Simulation summary

CuZnPS4 (I-4, tetragonal)
functional: DFT-r2SCAN
crystal density: 3.61 g cm⁻³
energy relative to competing phases: 5 meV atom⁻¹
cohesive energy: 3.43 eV/atom

HfZr2Se2S4 (P-3m1)
functional: r²SCAN+rVV10
crystal density: 5.06 g cm⁻³
energy relative to competing phases: 13 meV atom⁻¹
cohesive energy: 5.75 eV/atom

VReO6 (R3, rhombohedral)
functional: r²SCAN+rVV10
crystal density: 5.90 g cm⁻³
energy relative to competing phases: 8 meV atom⁻¹
cohesive energy: 5.77 eV/atom

B2TeSe2 (Cmcm, orthorhombic)
functional: r²SCAN+rVV10
crystal density: 4.24 g cm⁻³
energy relative to competing phases: 304 meV atom⁻¹
cohesive energy: 3.99 eV/atom

Hf2MnIn (Fm-3m, cubic)
functional: DFT-r2SCAN
crystal density: 10.88 g cm⁻³
energy relative to competing phases: 193 meV atom⁻¹
cohesive energy: 4.61 eV/atom
density of states at the Fermi level: 0.73 per eV per atom

RuIrZn2 (P4/mmm)
functional: DFT-r2SCAN
crystal density: 12.65 g cm⁻³
cohesive energy: 4.07 eV/atom
density of states at the Fermi level: 0.70 per eV per atom

Li4MgNiSn2 (Pmm2, orthorhombic)
functional: DFT-r2SCAN
crystal density: 4.41 g cm⁻³
energy relative to competing phases: 28 meV atom⁻¹
cohesive energy: 2.75 eV/atom
density of states at the Fermi level: 0.31 per eV per atom

PmAu5Zn (P4/nmm)
functional: DFT-r2SCAN
crystal density: 14.88 g cm⁻³
density of states at the Fermi level: 0.386 per eV per atom

Li3TaO4 (Pmn21, orthorhombic)
functional: DFT-r2SCAN
crystal density: 4.94 g cm⁻³
energy relative to competing phases: 42 meV atom⁻¹
cohesive energy: 5.67 eV/atom

LiV2Cl5 (C2221, orthorhombic)
functional: r²SCAN+U+rVV10
crystal density: 2.91 g cm⁻³

Ca2TiF6 (Immm)
functional: DFT-r2SCAN
crystal density: 3.52 g cm⁻³
cohesive energy: 5.46 eV/atom

Mg2AlNbO6 (R3, rhombohedral)
functional: DFT-r2SCAN
crystal density: 4.31 g cm⁻³
cohesive energy: 6.10 eV/atom

NaBiPoI2 (R3m, rhombohedral)
functional: optB86b-vdW
crystal density: 6.38 g cm⁻³

Ba3ZnTiN4 (P4/nmm, tetragonal)
functional: DFT-r2SCAN
crystal density: 5.57 g cm⁻³
energy relative to competing phases: 11 meV atom⁻¹
cohesive energy: 4.50 eV/atom

CsAgFeTe2 (I-4m2, tetragonal)
functional: r²SCAN+rVV10
crystal density: 5.90 g cm⁻³
energy relative to competing phases: 64 meV atom⁻¹
cohesive energy: 3.26 eV/atom

ZrFe2Si2 (I4/mmm, tetragonal), non-spin-polarized
functional: DFT-r2SCAN
crystal density: 6.34 g cm⁻³
cohesive energy: 5.35 eV/atom
density of states at the Fermi level: 0.517 per eV per atom

Na2PdH4 (I4/mmm, tetragonal)
functional: DFT-PBE
crystal density: 2.76 g cm⁻³
energy relative to competing phases: -41 meV atom⁻¹
cohesive energy: 2.39 eV/atom

BiAu3I6 (P-31m, trigonal)
functional: r²SCAN+rVV10
crystal density: 6.80 g cm⁻³
energy relative to competing phases: 33 meV atom⁻¹
cohesive energy: 2.46 eV/atom

Cs3PtO3I (P63/m)
functional: DFT-r2SCAN
crystal density: 5.02 g cm⁻³
energy relative to competing phases: -51 meV atom⁻¹
cohesive energy: 3.57 eV/atom

cubic perovskite SrFeO3 (Pm-3m, cubic)
functional: r²SCAN+U
crystal density: 5.57 g cm⁻³
energy relative to competing phases: -10 meV atom⁻¹
density of states at the Fermi level: 0.11 per eV per atom
experiment: density = 5.488 g/cm³ (perovskite, from unit-cell volume)

Sr2Sb2O2Se3 (C2/c, monoclinic)
functional: DFT-r2SCAN
crystal density: 5.06 g cm⁻³
energy relative to competing phases: -23 meV atom⁻¹
cohesive energy: 4.12 eV/atom

D4-ordered AgSbTe2
functional: DFT-PBE
crystal density: 7.03 g cm⁻³
energy relative to competing phases: 12 meV atom⁻¹
cohesive energy: 2.60 eV/atom
density of states at the Fermi level: 0.26 per eV per atom
experiment: AgSbTe2 (Fm-3m): density = 7.12 g/cm³ (composition possibly Ag19Sb29Te52)

H5P3O10 (Cm, monoclinic), non-spin-polarized
functional: r²SCAN+rVV10
crystal density: 2.44 g cm⁻³
cohesive energy: 4.59 eV/atom

PdSe2Br6 (P-1, triclinic)
functional: r²SCAN+rVV10
crystal density: 4.55 g cm⁻³
energy relative to competing phases: 0 meV atom⁻¹
cohesive energy: 2.32 eV/atom

LiHS (Ama2, orthorhombic)
functional: r²SCAN+rVV10
crystal density: 1.44 g cm⁻³
energy relative to competing phases: -27 meV atom⁻¹
cohesive energy: 3.21 eV/atom
experiment: LiHS (P42/mmc): density = 1.38 g/cm³

AgBi3S5 (C2/m, monoclinic)
functional: r²SCAN+rVV10
crystal density: 6.76 g cm⁻³
energy relative to competing phases: -2 meV atom⁻¹
cohesive energy: 3.31 eV/atom
experiment: density = 6.8 g/cm³ (pycnometer)

Sc3Zr5Co4Si8 (Pm)
functional: DFT-r2SCAN
crystal density: 5.48 g cm⁻³
energy relative to competing phases: -3 meV atom⁻¹
cohesive energy: 5.71 eV/atom
density of states at the Fermi level: 0.39 per eV per atom

Ba3Cr2O8 (C2, monoclinic)
functional: r²SCAN+U
crystal density: 5.24 g cm⁻³
energy relative to competing phases: -34 meV atom⁻¹
experiment: Ba3Cr2O8 (hexagonal, R-3m): density = 5.25 g/cm³ (298 K)

Sr2MgH6 (P-3m1, trigonal), non-spin-polarized
functional: DFT-r2SCAN
crystal density: 3.15 g cm⁻³
cohesive energy: 2.69 eV/atom

(PCl4)(ClO4) (I-4, tetragonal)
functional: r²SCAN+D4
crystal density: 2.26 g cm⁻³
energy relative to competing phases: 387 meV atom⁻¹

BaGeSi (P213, cubic)
functional: DFT-PBE
crystal density: 4.87 g cm⁻³
energy relative to competing phases: 39 meV atom⁻¹
cohesive energy: 3.82 eV/atom

Li2MnTeO6 (P-31c)
functional: r²SCAN+rVV10
crystal density: 4.80 g cm⁻³
energy relative to competing phases: -36 meV atom⁻¹
cohesive energy: 4.50 eV/atom